First-principles data

lanthanum titanium aluminum germanide (LaTiAlGe$_2$) in No. 119, substitutional W impurity at the Ti site, 1 in 5; DFT-r2SCAN; unit-cell parameter a: 4.085 angstrom; c-axis lattice parameter: 12.09 angstrom; ⟨d⟩ from the doped site to its 8 NNs: 2.720 angstrom; change in average atomic volume: -0.745 %
intermetallic FePtNi in No. 5; SevenNet-0 (machine-learned potential); bulk modulus B: 163 GPa